{"formula": "orthorhombic CaInBi4", "sg": "No. 63", "xc": "r2SCAN+rVV10", "reflectance (450 nm) [%]": 67, "reflectance (550 nm) [%]": 76, "reflectance (633 nm) [%]": 78, "reflectance (650 nm) [%]": 79}